Computed values

formula, symmetry, system, theory, result
RbTlCuAuI₄, C2, under uniaxial strain of -1% in the [100] direction, rev-vdW-DF2, "energy relative to the unstrained cell 0.300 meV/atom; uniaxial stress, positive in tension -0.256 GPa"
chalcopyrite CuInS₂, I4̄2d, "(001) biaxial strain, ε = +3%", PBEsol, "energy relative to the unstrained cell 7.974 meV/atom; mean in-plane stress, positive in tension 2.035 GPa"
CuNbO₃, C2/m, "(001) biaxial strain, ε = +2%", PBEsol, "energy relative to the unstrained cell 3.105 meV/atom; mean in-plane stress, positive in tension 1.829 GPa"
AlBAs₂, P4̄m2, "(001) biaxial strain, ε = -1%", r²SCAN, "energy relative to the unstrained cell 2.142 meV/atom; mean in-plane stress, positive in tension -1.892 GPa"